Computed values

Crystal, Symmetry, Case, Method, Result
intermetallic TaCo2, Fd-3m, -, r2SCAN, N(E) within ~0.4 eV of E_F 1.005 states/eV per atom; spin polarisation of the electronic states near the Fermi level 1.35 %; maximum atom-resolved spin moment 1.397 μB
LaCoGeN, P4/nmm, -, r2SCAN, N(E) within ~0.4 eV of E_F 0.436 states/eV per atom
intermetallic LaAu2Zn2, I4/mmm, "Mg substitutional on Zn (Mg_Zn), 1 in 10", PBEsol, N(E) within ~0.4 eV of E_F 0.550 states/eV per atom
ScNi4Ga, Cmmm, -, r²SCAN+rVV10, N(E) within ~0.4 eV of E_F 0.649 states/eV per atom